Relaxed structures from a DFT study of an adlayer of atomic O on Si/Ti-terminated Ti5Si3(0001)

They can include metastable forms and reference structures, such as a clean host or a free molecule. Learned potentials proposed many of the starting structures, and made any amorphous part.

A slab (O26Si36Ti54, net moment 0.8 μB), relaxed in rev-vdW-DF2 with the first 48 atoms held:
116
Lattice="12.894 0 0 -6.447 11.1665 0 0 0 22.5" pbc="T T F"
Si 6.447 0.807 6
Si 2.525 1.458 6
Si 10.369 1.458 6
Ti 0 1.858 6
Ti 4.838 2.793 6
Ti 8.056 2.793 6
Si 0 4.529 6
Si 3.922 5.18 6
Si 8.972 5.18 6
Ti 6.447 5.58 6
Ti -1.609 6.515 6
Ti 1.609 6.515 6
Si 6.447 8.251 6
Si -2.525 8.902 6
Si 2.525 8.902 6
Ti 0 9.303 6
Ti -4.838 10.237 6
Ti 4.838 10.237 6
Ti 4.298 0 7.276
Ti 8.596 0 7.276
Ti -2.149 3.722 7.276
Ti 2.149 3.722 7.276
Ti -4.298 7.444 7.276
Ti 4.298 7.444 7.276
Ti 1.609 0.929 8.552
Ti 11.285 0.929 8.552
Ti 6.447 1.864 8.552
Si 3.922 2.264 8.552
Si 8.972 2.264 8.552
Si 0 2.915 8.552
Ti 4.838 4.651 8.552
Ti 8.056 4.651 8.552
Ti 0 5.586 8.552
Si -2.525 5.987 8.552
Si 2.525 5.987 8.552
Si 6.447 6.637 8.552
Ti -1.609 8.373 8.552
Ti 1.609 8.373 8.552
Ti 6.447 9.308 8.552
Si -3.922 9.709 8.552
Si 3.922 9.709 8.552
Si 0 10.36 8.552
Ti 4.298 0 9.829
Ti 8.596 0 9.829
Ti -2.149 3.722 9.829
Ti 2.149 3.722 9.829
Ti -4.298 7.444 9.829
Ti 4.298 7.444 9.829
Si 10.371 1.432 10.803
Si 3.823 5.234 10.917
Ti 1.53 6.591 11.044
Si 2.577 8.949 11.05
Si 6.421 0.773 11.087
Si 2.547 1.554 11.115
Ti -0.02 1.681 11.117
Ti 8.068 2.767 11.097
Ti 4.88 2.87 11.121
Si 0.015 4.446 11.085
Si 9.004 5.181 11.069
Ti -1.56 6.522 11.126
Si 6.449 8.144 11.09
Si -2.536 8.938 11.096
Ti 0.019 9.262 11.088
Ti -4.777 10.22 11.132
Ti 4.914 10.246 11.08
Ti 6.423 5.443 11.153
O -6.326 10.994 12.133
O 6.554 3.639 12.298
O -0.054 7.476 12.313
Ti 8.664 0.21 12.354
Ti 2.203 4.131 12.521
Ti -4.253 7.461 12.453
Ti 4.203 0.09 12.628
Ti 4.215 7.491 12.554
Ti -1.927 3.413 12.715
O 9.231 2.154 13.05
O 5.349 5.927 12.985
O -0.716 1.833 13.117
Si 0.072 10.55 13.416
Ti 1.297 1.039 13.465
Ti 6.298 2.043 13.54
Ti -0.001 5.701 13.48
Si -2.615 5.868 13.457
Ti 1.46 8.209 13.549
Ti 6.362 9.444 13.466
Si 3.75 2.587 13.564
Ti 7.973 4.521 13.565
Si 3.807 9.97 13.553
Ti -1.613 8.383 13.699
Si 6.698 6.773 13.771
Si -3.981 9.685 13.787
O 9.806 4.384 14.106
O 3.258 8.433 14.092
O 3.137 1.176 14.167
O -3.579 8.109 14.239
O -2.398 10.098 14.232
O 7.659 0.594 14.306
O -0.635 4.047 14.367
O 5.703 7.931 14.411
O -1.538 6.594 14.53
O 0.048 9.246 14.506
Si 8.745 1.862 14.642
Ti 4.842 4.892 14.607
O -5.188 10.426 14.621
O 4.989 2.997 14.718
Si 0.842 3.345 14.73
O 5.005 10.509 14.678
O 1.224 6.706 14.834
Ti 11.689 1.19 14.857
O 7.615 2.995 14.881
Si 2.226 5.373 14.943
O 6.732 5.451 14.861
O 0.464 1.824 15.404
O 10.01 1.661 15.592
O 3.684 5.744 15.676
O 1.537 4.226 15.954

A slab (O27Si36Ti54, net moment 0.9 μB), relaxed in rev-vdW-DF2 with the first 48 atoms held:
117
Lattice="12.894 0 0 -6.447 11.1665 0 0 0 22.5" pbc="T T F"
Si 6.447 0.807 6
Si 2.525 1.458 6
Si 10.369 1.458 6
Ti 0 1.858 6
Ti 4.838 2.793 6
Ti 8.056 2.793 6
Si 0 4.529 6
Si 3.922 5.18 6
Si 8.972 5.18 6
Ti 6.447 5.58 6
Ti -1.609 6.515 6
Ti 1.609 6.515 6
Si 6.447 8.251 6
Si -2.525 8.902 6
Si 2.525 8.902 6
Ti 0 9.303 6
Ti -4.838 10.237 6
Ti 4.838 10.237 6
Ti 4.298 0 7.276
Ti 8.596 0 7.276
Ti -2.149 3.722 7.276
Ti 2.149 3.722 7.276
Ti -4.298 7.444 7.276
Ti 4.298 7.444 7.276
Ti 1.609 0.929 8.552
Ti 11.285 0.929 8.552
Ti 6.447 1.864 8.552
Si 3.922 2.264 8.552
Si 8.972 2.264 8.552
Si 0 2.915 8.552
Ti 4.838 4.651 8.552
Ti 8.056 4.651 8.552
Ti 0 5.586 8.552
Si -2.525 5.987 8.552
Si 2.525 5.987 8.552
Si 6.447 6.637 8.552
Ti -1.609 8.373 8.552
Ti 1.609 8.373 8.552
Ti 6.447 9.308 8.552
Si -3.922 9.709 8.552
Si 3.922 9.709 8.552
Si 0 10.36 8.552
Ti 4.298 0 9.829
Ti 8.596 0 9.829
Ti -2.149 3.722 9.829
Ti 2.149 3.722 9.829
Ti -4.298 7.444 9.829
Ti 4.298 7.444 9.829
Si 10.363 1.435 10.813
Si 3.835 5.225 10.908
Ti 1.534 6.588 11.043
Si 2.561 8.95 11.04
Si 6.43 0.772 11.094
Si 2.551 1.548 11.102
Ti -0.024 1.681 11.108
Ti 8.075 2.781 11.103
Ti 4.892 2.871 11.15
Si 0.019 4.446 11.075
Si 9.009 5.189 11.051
Ti 6.424 5.443 11.149
Ti -1.554 6.526 11.11
Si 6.438 8.141 11.081
Si -2.554 8.941 11.094
Ti -0.003 9.269 11.112
Ti -4.803 10.21 11.106
Ti 4.902 10.245 11.066
O -6.331 11.003 12.11
O 6.596 3.645 12.333
O -0.045 7.445 12.294
Ti 8.626 0.258 12.432
Ti -4.27 7.434 12.423
Ti 2.203 4.168 12.523
Ti 4.206 7.47 12.525
Ti 4.174 0.119 12.667
Ti -1.859 3.45 12.723
O 9.332 2.253 13.005
O 5.348 5.931 13.006
O -0.686 1.836 13.125
Ti 1.31 1.034 13.447
Si -2.596 5.88 13.439
Ti 6.328 9.459 13.439
Si 0.123 10.363 13.442
Ti 7.994 4.606 13.529
Ti 0.003 5.691 13.483
Si 3.798 9.95 13.509
Si 3.764 2.647 13.57
Ti 1.479 8.105 13.571
Ti 6.414 2.058 13.693
Ti -1.669 8.365 13.696
Si 6.691 6.812 13.761
Si -4.059 9.612 13.769
O 5.634 0.425 14.078
O 3.152 1.214 14.139
O 9.827 4.41 14.103
O 3.261 8.419 14.073
O -3.647 8.03 14.241
O -2.515 10.019 14.213
O 7.993 0.725 14.359
O -0.607 4.038 14.385
O 5.71 7.957 14.429
O -1.528 6.59 14.531
O 0.024 9.089 14.537
Si 8.924 2.052 14.641
O -5.223 10.43 14.603
O 5.003 3.07 14.718
Si 0.881 3.347 14.729
Ti 4.887 4.955 14.664
O 4.952 10.509 14.661
Ti 11.781 1.163 14.869
O 7.704 3.106 14.887
O 6.765 5.512 14.874
O 1.225 6.666 14.879
Si 2.253 5.357 14.973
O 0.553 1.812 15.39
O 10.212 1.896 15.573
O 3.693 5.767 15.723
O 1.579 4.198 15.972

A slab (O27Si36Ti54, net moment 0.9 μB), relaxed in rev-vdW-DF2 with the first 48 atoms held:
117
Lattice="12.894 0 0 -6.447 11.1665 0 0 0 22.5" pbc="T T F"
Si 6.447 0.807 6
Si 2.525 1.458 6
Si 10.369 1.458 6
Ti 0 1.858 6
Ti 4.838 2.793 6
Ti 8.056 2.793 6
Si 0 4.529 6
Si 3.922 5.18 6
Si 8.972 5.18 6
Ti 6.447 5.58 6
Ti -1.609 6.515 6
Ti 1.609 6.515 6
Si 6.447 8.251 6
Si -2.525 8.902 6
Si 2.525 8.902 6
Ti 0 9.303 6
Ti -4.838 10.237 6
Ti 4.838 10.237 6
Ti 4.298 0 7.276
Ti 8.596 0 7.276
Ti -2.149 3.722 7.276
Ti 2.149 3.722 7.276
Ti -4.298 7.444 7.276
Ti 4.298 7.444 7.276
Ti 1.609 0.929 8.552
Ti 11.285 0.929 8.552
Ti 6.447 1.864 8.552
Si 3.922 2.264 8.552
Si 8.972 2.264 8.552
Si 0 2.915 8.552
Ti 4.838 4.651 8.552
Ti 8.056 4.651 8.552
Ti 0 5.586 8.552
Si -2.525 5.987 8.552
Si 2.525 5.987 8.552
Si 6.447 6.637 8.552
Ti -1.609 8.373 8.552
Ti 1.609 8.373 8.552
Ti 6.447 9.308 8.552
Si -3.922 9.709 8.552
Si 3.922 9.709 8.552
Si 0 10.36 8.552
Ti 4.298 0 9.829
Ti 8.596 0 9.829
Ti -2.149 3.722 9.829
Ti 2.149 3.722 9.829
Ti -4.298 7.444 9.829
Ti 4.298 7.444 9.829
Si 10.357 1.44 10.804
Si -0.026 4.473 11.025
Si 3.796 5.248 11.035
Ti 1.483 6.594 11.021
Si 6.452 8.152 11.046
Ti -4.87 10.254 10.951
Ti 4.905 10.257 11.029
Si 6.418 0.754 11.105
Si 2.547 1.514 11.108
Ti -0.039 1.727 11.111
Ti 4.871 2.844 11.127
Ti 8.088 2.788 11.116
Si 8.998 5.219 11.125
Ti 6.396 5.431 11.102
Ti -1.576 6.541 11.096
Si 2.582 8.935 11.072
Si -2.581 8.974 11.117
Ti 0.017 9.318 11.217
O -6.325 11.042 12.069
O 6.575 3.557 12.228
O -0.056 7.478 12.318
Ti 8.636 0.259 12.422
Ti 2.026 3.923 12.404
Ti -4.318 7.534 12.421
Ti -1.93 3.533 12.567
Ti 4.109 0 12.718
Ti 4.613 7.35 12.768
O 9.286 2.275 13.045
O -0.788 1.845 13.095
O 5.726 5.693 13.137
Ti 1.279 0.995 13.448
Ti 6.47 9.511 13.365
Si 3.853 9.89 13.433
Ti 7.637 4.946 13.454
Ti -0.068 5.688 13.471
Si -2.739 5.997 13.511
Ti 6.388 2.024 13.626
Si 3.715 2.627 13.575
Ti 1.536 8.115 13.563
Ti -1.611 8.335 13.574
Si 0.19 10.479 13.689
O 3.366 8.351 14.025
O 5.45 0.427 14.118
O 3.106 1.156 14.117
O 7.765 0.528 14.162
O 9.633 4.471 14.249
O -0.661 4.068 14.389
O 5.877 7.968 14.442
Si -4.116 9.178 14.504
O -2.576 9.721 14.508
Si 9.125 2.901 14.594
O -1.54 6.611 14.553
O 0.146 9.098 14.604
O -5.191 10.467 14.595
O 4.914 10.594 14.582
O 4.956 3.096 14.67
Si 0.797 3.283 14.709
Si 2.309 5.238 14.69
O 1.288 6.586 14.741
Si 7.354 7.223 14.748
Ti 11.589 1.27 14.797
O 7.543 3.205 14.774
Ti 5.358 4.948 14.865
O 3.784 5.764 15.243
O 0.365 1.799 15.42
O 6.995 5.73 15.437
O 10.091 2.102 15.587
O 1.679 4.154 15.819
O -4.593 8.152 15.758

A slab (O27Si36Ti54, net moment 0.8 μB), relaxed in rev-vdW-DF2 with the first 48 atoms held:
117
Lattice="12.894 0 0 -6.447 11.1665 0 0 0 22.5" pbc="T T F"
Si 6.447 0.807 6
Si 2.525 1.458 6
Si 10.369 1.458 6
Ti 0 1.858 6
Ti 4.838 2.793 6
Ti 8.056 2.793 6
Si 0 4.529 6
Si 3.922 5.18 6
Si 8.972 5.18 6
Ti 6.447 5.58 6
Ti -1.609 6.515 6
Ti 1.609 6.515 6
Si 6.447 8.251 6
Si -2.525 8.902 6
Si 2.525 8.902 6
Ti 0 9.303 6
Ti -4.838 10.237 6
Ti 4.838 10.237 6
Ti 4.298 0 7.276
Ti 8.596 0 7.276
Ti -2.149 3.722 7.276
Ti 2.149 3.722 7.276
Ti -4.298 7.444 7.276
Ti 4.298 7.444 7.276
Ti 1.609 0.929 8.552
Ti 11.285 0.929 8.552
Ti 6.447 1.864 8.552
Si 3.922 2.264 8.552
Si 8.972 2.264 8.552
Si 0 2.915 8.552
Ti 4.838 4.651 8.552
Ti 8.056 4.651 8.552
Ti 0 5.586 8.552
Si -2.525 5.987 8.552
Si 2.525 5.987 8.552
Si 6.447 6.637 8.552
Ti -1.609 8.373 8.552
Ti 1.609 8.373 8.552
Ti 6.447 9.308 8.552
Si -3.922 9.709 8.552
Si 3.922 9.709 8.552
Si 0 10.36 8.552
Ti 4.298 0 9.829
Ti 8.596 0 9.829
Ti -2.149 3.722 9.829
Ti 2.149 3.722 9.829
Ti -4.298 7.444 9.829
Ti 4.298 7.444 9.829
Si 6.381 0.734 10.965
Si 10.311 1.48 10.958
Ti 7.966 2.794 11.049
Si -0.002 4.479 10.984
Si 9.028 5.166 11.045
Ti 1.5 6.577 10.996
Ti 0.008 9.187 11.045
Si 2.576 1.526 11.127
Ti 0.001 1.655 11.067
Ti 4.867 2.844 11.089
Si 3.839 5.268 11.084
Ti 6.46 5.52 11.1
Si 6.451 8.156 11.088
Si 2.575 8.915 11.078
Si -2.536 8.956 11.125
Ti -4.774 10.214 11.123
Ti 4.889 10.247 11.087
Ti -1.623 6.516 11.205
O -6.325 11.002 12.119
Ti 8.478 0.044 12.302
O 6.5 3.78 12.293
O -0.059 7.484 12.318
Ti 2.023 3.874 12.375
Ti -4.202 7.383 12.511
Ti 4.377 0.121 12.648
Ti -1.576 3.476 12.682
Ti 4.201 7.454 12.712
O -0.571 1.861 13.145
O 8.32 1.739 13.341
Ti 0.093 5.723 13.428
Ti 1.345 1.054 13.456
Ti 6.261 2.19 13.537
Ti 4.878 4.727 13.458
Si 6.553 6.713 13.491
Ti 1.468 8.325 13.518
Ti 6.378 9.502 13.452
Si 3.818 10.037 13.521
Si 3.656 2.532 13.556
Si -2.526 5.714 13.637
Ti 7.999 4.35 13.714
Si -3.897 9.762 13.703
Ti -1.547 8.363 13.795
O 9.946 4.051 13.904
O 5.954 0.439 14.061
O 8.798 6.035 14.127
O 3.19 1.106 14.214
O 5.643 7.927 14.193
O -3.535 8.217 14.175
O 3.233 8.594 14.173
O -2.306 10.084 14.18
O 3.88 6.038 14.434
O -0.45 4.093 14.506
Si 2.374 5.402 14.52
O 6.482 5.389 14.507
Si 0.711 10.553 14.482
O 4.919 3.072 14.592
O -1.467 6.556 14.599
O -5.134 10.432 14.573
O 5.016 10.633 14.63
O 1.316 6.685 14.695
Si 1.022 3.362 14.793
O 0.059 9.067 14.838
Ti 11.774 1.289 14.902
Si 8.571 1.737 15.051
O 7.561 3.017 15.174
O 0.587 1.875 15.474
O 10.121 1.869 15.485
O 7.969 0.309 15.626
O 2.007 4.308 15.755

A slab (O27Si36Ti54, net moment 0.9 μB), relaxed in rev-vdW-DF2 with the first 48 atoms held:
117
Lattice="12.894 0 0 -6.447 11.1665 0 0 0 22.5" pbc="T T F"
Si 6.447 0.807 6
Si 2.525 1.458 6
Si 10.369 1.458 6
Ti 0 1.858 6
Ti 4.838 2.793 6
Ti 8.056 2.793 6
Si 0 4.529 6
Si 3.922 5.18 6
Si 8.972 5.18 6
Ti 6.447 5.58 6
Ti -1.609 6.515 6
Ti 1.609 6.515 6
Si 6.447 8.251 6
Si -2.525 8.902 6
Si 2.525 8.902 6
Ti 0 9.303 6
Ti -4.838 10.237 6
Ti 4.838 10.237 6
Ti 4.298 0 7.276
Ti 8.596 0 7.276
Ti -2.149 3.722 7.276
Ti 2.149 3.722 7.276
Ti -4.298 7.444 7.276
Ti 4.298 7.444 7.276
Ti 1.609 0.929 8.552
Ti 11.285 0.929 8.552
Ti 6.447 1.864 8.552
Si 3.922 2.264 8.552
Si 8.972 2.264 8.552
Si 0 2.915 8.552
Ti 4.838 4.651 8.552
Ti 8.056 4.651 8.552
Ti 0 5.586 8.552
Si -2.525 5.987 8.552
Si 2.525 5.987 8.552
Si 6.447 6.637 8.552
Ti -1.609 8.373 8.552
Ti 1.609 8.373 8.552
Ti 6.447 9.308 8.552
Si -3.922 9.709 8.552
Si 3.922 9.709 8.552
Si 0 10.36 8.552
Ti 4.298 0 9.829
Ti 8.596 0 9.829
Ti -2.149 3.722 9.829
Ti 2.149 3.722 9.829
Ti -4.298 7.444 9.829
Ti 4.298 7.444 9.829
Si 10.364 1.434 10.813
Si 3.834 5.225 10.908
Ti 1.533 6.588 11.042
Si 2.56 8.95 11.04
Si 6.43 0.772 11.094
Si 2.551 1.549 11.102
Ti -0.024 1.681 11.109
Ti 8.075 2.781 11.102
Ti 4.891 2.871 11.15
Si 0.019 4.446 11.075
Si 9.009 5.189 11.051
Ti 6.423 5.443 11.15
Ti -1.554 6.526 11.11
Si 6.438 8.14 11.082
Si -2.554 8.941 11.095
Ti -0.003 9.269 11.112
Ti -4.803 10.211 11.106
Ti 4.901 10.244 11.067
O -6.331 11.002 12.111
O 6.596 3.645 12.333
O -0.045 7.445 12.294
Ti 8.627 0.256 12.433
Ti -4.27 7.434 12.424
Ti 2.204 4.168 12.524
Ti 4.205 7.469 12.521
Ti 4.173 0.119 12.667
Ti -1.858 3.45 12.723
O 9.331 2.253 13.004
O 5.347 5.934 13.009
O -0.686 1.836 13.126
Ti 1.311 1.033 13.447
Si -2.596 5.88 13.44
Ti 6.329 9.458 13.44
Si 0.123 10.363 13.441
Ti 7.994 4.607 13.53
Ti 0.003 5.691 13.483
Si 3.799 9.948 13.511
Si 3.765 2.647 13.57
Ti 1.481 8.105 13.57
Ti 6.415 2.059 13.692
Ti -1.669 8.366 13.696
Si 6.691 6.811 13.764
Si -4.059 9.612 13.769
O 5.635 0.426 14.077
O 3.151 1.215 14.14
O 9.826 4.41 14.104
O 3.265 8.415 14.073
O -3.646 8.03 14.241
O -2.515 10.02 14.214
O 7.994 0.724 14.358
O -0.608 4.038 14.385
O 5.719 7.958 14.438
O -1.527 6.591 14.531
O 0.025 9.089 14.537
Si 8.925 2.051 14.639
O -5.224 10.431 14.604
O 5.004 3.069 14.718
Si 0.88 3.348 14.73
Ti 4.886 4.955 14.666
O 4.953 10.508 14.663
Ti 11.783 1.16 14.87
O 7.704 3.105 14.886
O 6.765 5.51 14.876
O 1.225 6.666 14.879
Si 2.253 5.357 14.973
O 0.555 1.812 15.39
O 10.214 1.895 15.57
O 3.692 5.766 15.725
O 1.577 4.199 15.973

A slab (O28Si36Ti54, net moment 0.9 μB), relaxed in rev-vdW-DF2 with the first 48 atoms held:
118
Lattice="12.894 0 0 -6.447 11.1665 0 0 0 22.5" pbc="T T F"
Si 6.447 0.807 6
Si 2.525 1.458 6
Si 10.369 1.458 6
Ti 0 1.858 6
Ti 4.838 2.793 6
Ti 8.056 2.793 6
Si 0 4.529 6
Si 3.922 5.18 6
Si 8.972 5.18 6
Ti 6.447 5.58 6
Ti -1.609 6.515 6
Ti 1.609 6.515 6
Si 6.447 8.251 6
Si -2.525 8.902 6
Si 2.525 8.902 6
Ti 0 9.303 6
Ti -4.838 10.237 6
Ti 4.838 10.237 6
Ti 4.298 0 7.276
Ti 8.596 0 7.276
Ti -2.149 3.722 7.276
Ti 2.149 3.722 7.276
Ti -4.298 7.444 7.276
Ti 4.298 7.444 7.276
Ti 1.609 0.929 8.552
Ti 11.285 0.929 8.552
Ti 6.447 1.864 8.552
Si 3.922 2.264 8.552
Si 8.972 2.264 8.552
Si 0 2.915 8.552
Ti 4.838 4.651 8.552
Ti 8.056 4.651 8.552
Ti 0 5.586 8.552
Si -2.525 5.987 8.552
Si 2.525 5.987 8.552
Si 6.447 6.637 8.552
Ti -1.609 8.373 8.552
Ti 1.609 8.373 8.552
Ti 6.447 9.308 8.552
Si -3.922 9.709 8.552
Si 3.922 9.709 8.552
Si 0 10.36 8.552
Ti 4.298 0 9.829
Ti 8.596 0 9.829
Ti -2.149 3.722 9.829
Ti 2.149 3.722 9.829
Ti -4.298 7.444 9.829
Ti 4.298 7.444 9.829
Si 10.309 1.472 10.94
Si 3.839 5.238 10.949
Si 6.35 0.73 10.979
Si 0.023 4.484 11.047
Ti 1.551 6.582 11.012
Si 2.586 8.912 11.029
Ti 0.006 9.206 11.021
Si 2.563 1.555 11.126
Ti -0.041 1.744 11.132
Ti 8.004 2.741 11.126
Ti 4.886 2.881 11.137
Si 9.07 5.143 11.125
Ti -1.563 6.558 11.097
Si 6.445 8.187 11.087
Si -2.552 8.965 11.121
Ti -4.807 10.247 11.145
Ti 4.895 10.275 11.078
Ti 6.478 5.538 11.34
O -6.361 11.057 12.125
O 0.07 7.484 12.263
Ti 2.038 11.119 12.252
O 6.588 3.73 12.356
Ti 8.623 7.372 12.384
Ti 2.141 4.074 12.493
Ti 4.24 7.511 12.595
Ti 4.268 0.112 12.68
Ti -1.792 3.605 12.724
O 5.28 5.867 13.075
O 8.193 1.601 13.203
O -0.696 1.914 13.175
Ti 1.349 1.14 13.457
Ti 0.148 5.768 13.466
Si -2.364 6.076 13.459
Ti 1.505 8.39 13.512
Ti 6.359 9.535 13.485
Si 3.786 9.996 13.527
Ti 6.302 2.179 13.567
Si 3.717 2.618 13.575
Ti -1.286 8.484 13.605
Ti 8.113 4.5 13.725
Si -4.097 9.687 13.67
Si 6.715 6.825 13.847
O 9.626 3.344 13.937
O 5.819 0.415 14.069
O 3.288 8.481 14.123
O 3.221 1.134 14.157
O 5.572 7.944 14.227
O 7.959 8.222 14.168
O -2.565 9.735 14.248
O 9.104 6.013 14.255
O -0.646 4.181 14.438
O -1.319 6.805 14.549
O -5.193 10.626 14.542
Si 0.738 10.682 14.454
O 4.98 10.567 14.62
O 4.916 3.069 14.738
Ti 4.942 4.947 14.745
O 1.361 6.744 14.74
Si 8.755 1.958 14.844
Si 0.823 3.435 14.773
Ti 11.744 1.235 14.9
Si 2.323 5.408 14.941
O 0.15 9.179 14.854
O 7.497 3.052 15.02
O 6.743 5.586 14.983
O 0.502 1.917 15.45
O 8.024 0.514 15.464
O 10.186 1.756 15.655
O 3.737 5.805 15.744
O 1.588 4.305 15.961

A slab (O28Si36Ti54, net moment 1 μB), relaxed in rev-vdW-DF2 with the first 48 atoms held:
118
Lattice="12.894 0 0 -6.447 11.1665 0 0 0 22.5" pbc="T T F"
Si 6.447 0.807 6
Si 2.525 1.458 6
Si 10.369 1.458 6
Ti 0 1.858 6
Ti 4.838 2.793 6
Ti 8.056 2.793 6
Si 0 4.529 6
Si 3.922 5.18 6
Si 8.972 5.18 6
Ti 6.447 5.58 6
Ti -1.609 6.515 6
Ti 1.609 6.515 6
Si 6.447 8.251 6
Si -2.525 8.902 6
Si 2.525 8.902 6
Ti 0 9.303 6
Ti -4.838 10.237 6
Ti 4.838 10.237 6
Ti 4.298 0 7.276
Ti 8.596 0 7.276
Ti -2.149 3.722 7.276
Ti 2.149 3.722 7.276
Ti -4.298 7.444 7.276
Ti 4.298 7.444 7.276
Ti 1.609 0.929 8.552
Ti 11.285 0.929 8.552
Ti 6.447 1.864 8.552
Si 3.922 2.264 8.552
Si 8.972 2.264 8.552
Si 0 2.915 8.552
Ti 4.838 4.651 8.552
Ti 8.056 4.651 8.552
Ti 0 5.586 8.552
Si -2.525 5.987 8.552
Si 2.525 5.987 8.552
Si 6.447 6.637 8.552
Ti -1.609 8.373 8.552
Ti 1.609 8.373 8.552
Ti 6.447 9.308 8.552
Si -3.922 9.709 8.552
Si 3.922 9.709 8.552
Si 0 10.36 8.552
Ti 4.298 0 9.829
Ti 8.596 0 9.829
Ti -2.149 3.722 9.829
Ti 2.149 3.722 9.829
Ti -4.298 7.444 9.829
Ti 4.298 7.444 9.829
Si 10.328 1.484 10.898
Si 3.834 5.234 10.924
Ti 7.959 2.817 11.003
Ti 1.55 6.599 11.029
Si 2.575 8.951 11.037
Si 6.369 0.733 11.066
Si 2.549 1.542 11.116
Ti -0.03 1.721 11.1
Si 0.038 4.477 11.056
Si 9.059 5.143 11.088
Ti -1.561 6.53 11.093
Si 6.435 8.168 11.075
Si -2.563 8.94 11.088
Ti -4.825 10.221 11.131
Ti 4.893 10.267 11.059
Ti 4.875 2.865 11.15
Ti 0.012 9.292 11.166
Ti 6.46 5.531 11.317
O 6.521 11.026 12.11
O 6.499 3.693 12.334
O 0.031 7.444 12.273
Ti 8.588 0.237 12.379
Ti 8.605 7.325 12.376
Ti 2.183 4.09 12.514
Ti 4.219 7.488 12.567
Ti 4.191 0.049 12.672
Ti -1.71 3.577 12.751
O 8.367 2.179 12.884
O 5.249 5.841 13.037
O -0.622 1.91 13.133
Ti 1.295 1.081 13.45
Ti 0.125 5.692 13.487
Si -2.364 6.018 13.462
Ti -1.413 8.412 13.52
Ti 6.322 9.477 13.467
Si 3.775 9.976 13.476
Ti 6.414 1.997 13.607
Si 3.742 2.561 13.567
Ti 8.068 4.426 13.628
Ti 1.503 8.128 13.59
Si -4.155 9.623 13.666
Si 6.674 6.778 13.814
Si 0.312 10.493 13.765
O 3.146 1.115 14.133
O 9.775 3.519 14.135
O 9.046 5.989 14.127
O 3.246 8.485 14.101
O 5.531 0.379 14.16
O 5.522 7.891 14.206
O 7.889 8.157 14.162
O -2.644 9.625 14.275
O 7.916 0.542 14.422
O -0.589 4.122 14.494
O -5.237 10.568 14.532
Si 8.88 2.105 14.617
O -1.332 6.744 14.558
O 4.973 10.499 14.593
O 4.963 2.973 14.705
Ti 4.931 4.847 14.673
O 0.145 9.112 14.679
Ti 11.688 1.167 14.846
Si 0.848 3.338 14.814
O 6.733 5.501 14.907
O 1.345 6.646 14.875
O 7.532 2.989 15.007
Si 2.318 5.306 14.992
O 0.443 1.825 15.449
O 10.044 1.528 15.6
O 3.765 5.697 15.73
O 1.637 4.17 16.01

A slab (O28Si36Ti54, net moment 1 μB), relaxed in rev-vdW-DF2 with the first 48 atoms held:
118
Lattice="12.894 0 0 -6.447 11.1665 0 0 0 22.5" pbc="T T F"
Si 6.447 0.807 6
Si 2.525 1.458 6
Si 10.369 1.458 6
Ti 0 1.858 6
Ti 4.838 2.793 6
Ti 8.056 2.793 6
Si 0 4.529 6
Si 3.922 5.18 6
Si 8.972 5.18 6
Ti 6.447 5.58 6
Ti -1.609 6.515 6
Ti 1.609 6.515 6
Si 6.447 8.251 6
Si -2.525 8.902 6
Si 2.525 8.902 6
Ti 0 9.303 6
Ti -4.838 10.237 6
Ti 4.838 10.237 6
Ti 4.298 0 7.276
Ti 8.596 0 7.276
Ti -2.149 3.722 7.276
Ti 2.149 3.722 7.276
Ti -4.298 7.444 7.276
Ti 4.298 7.444 7.276
Ti 1.609 0.929 8.552
Ti 11.285 0.929 8.552
Ti 6.447 1.864 8.552
Si 3.922 2.264 8.552
Si 8.972 2.264 8.552
Si 0 2.915 8.552
Ti 4.838 4.651 8.552
Ti 8.056 4.651 8.552
Ti 0 5.586 8.552
Si -2.525 5.987 8.552
Si 2.525 5.987 8.552
Si 6.447 6.637 8.552
Ti -1.609 8.373 8.552
Ti 1.609 8.373 8.552
Ti 6.447 9.308 8.552
Si -3.922 9.709 8.552
Si 3.922 9.709 8.552
Si 0 10.36 8.552
Ti 4.298 0 9.829
Ti 8.596 0 9.829
Ti -2.149 3.722 9.829
Ti 2.149 3.722 9.829
Ti -4.298 7.444 9.829
Ti 4.298 7.444 9.829
Si 10.344 1.454 10.802
Si 3.845 5.233 10.912
Ti 1.537 6.585 11.043
Si 2.562 8.95 11.037
Ti 4.887 10.265 11.043
Si 6.395 0.781 11.087
Si 2.543 1.546 11.102
Ti -0.054 1.721 11.109
Ti 8.037 2.789 11.138
Si 0.017 4.447 11.091
Si 9.054 5.153 11.118
Ti -1.563 6.528 11.117
Si 6.423 8.169 11.076
Si -2.567 8.941 11.089
Ti -4.83 10.224 11.13
Ti 4.883 2.88 11.162
Ti 0.009 9.332 11.192
Ti 6.456 5.528 11.321
O 6.509 11.032 12.1
O 0.012 7.436 12.279
Ti 8.585 0.233 12.355
O 6.606 3.643 12.419
Ti 8.569 7.367 12.387
Ti 2.216 4.138 12.534
Ti 4.187 7.493 12.558
Ti 4.145 0.055 12.657
Ti -1.978 3.506 12.675
O 9.275 2.066 12.969
O 5.248 5.856 13.032
O -0.736 1.878 13.129
Ti 1.284 1.101 13.42
Ti 0.063 5.631 13.506
Si -2.41 5.99 13.456
Ti -1.452 8.386 13.523
Ti 6.282 9.516 13.46
Si 3.768 9.998 13.465
Si 3.74 2.568 13.574
Ti 1.491 8.073 13.574
Ti 6.363 1.964 13.697
Ti 7.989 4.622 13.706
Si -4.198 9.655 13.681
Si 0.225 10.452 13.678
Si 6.61 6.839 13.835
O 5.454 0.347 14.133
O 3.121 1.125 14.13
O 9.005 6.207 14.108
O 3.184 8.538 14.1
O 7.787 0.513 14.19
O 5.437 7.926 14.202
O 7.782 8.214 14.166
O 9.745 3.936 14.342
O -2.694 9.575 14.297
O -0.616 4.075 14.438
O -5.279 10.605 14.538
Si 9.118 2.409 14.621
O -1.365 6.706 14.554
O 0.137 9.094 14.636
O 4.936 10.521 14.608
O 4.957 2.984 14.742
Ti 4.854 4.871 14.654
Si 0.86 3.356 14.766
Ti 11.758 1.173 14.854
O 7.596 2.963 14.885
O 1.282 6.638 14.87
Si 2.289 5.321 15.002
O 6.673 5.567 14.952
O 0.512 1.834 15.412
O 10.121 1.656 15.613
O 3.722 5.716 15.761
O 1.591 4.184 16.004
